{"formula": "ordered W0.5Mo0.5O3", "sg": "P4mm", "xc": "GGA-PBEsol", "remark": "without LO-TO splitting", "highest zone-center phonon [cm-1]": 1009}
{"formula": "cubic Laves phase SrAl2", "xc": "r²SCAN", "density of states within about 0.2 eV of the Fermi level [states/eV per atom]": 0.442, "shear modulus (Hill average) [GPa]": 41.04, "Young's modulus (Hill average) [GPa]": 97.30, "elastic constant C11 [GPa]": 104.2, "elastic constant C12 [GPa]": 25.24, "elastic constant C44 [GPa]": 42.09}
{"formula": "BaPbMn2O6", "sg": "P-6m2", "xc": "GGA-PBE", "density [g/cm³]": 6.711, "mean distance to the nearest neighbour [Å]": 2.101, "lattice constant a [Å]": 5.654, "lattice constant c [Å]": 4.920, "mean distance from the Pb site to its 12 nearest neighbours [Å]": 2.938}
{"formula": "Mo2SSe3", "case": "sheet, +2% uniaxial strain along a shortest lattice vector", "xc": "Stillinger-Weber (force field)", "remark": "without LO-TO splitting", "highest zone-center phonon [cm-1]": 469}
{"formula": "cubic SrTiO3", "xc": "r²SCAN", "computed smallest direct gap [eV]": 2.675, "experiment": "smallest direct gap = 3.75 eV (cubic perovskite, Γ-Γ)"}
{"formula": "In4AlP4Bi", "sg": "Cm", "xc": "PBE0", "computed band gap [eV]": 0.56}
{"formula": "Hf3S4Se2", "sg": "P-3m1", "xc": "optB88-vdW", "hole mass (harmonic mean over directions) [m_e]": 0.314}
{"formula": "CuZn2I6", "case": "two-dimensional crystal", "xc": "r²SCAN", "electron affinity [eV]": 5.56}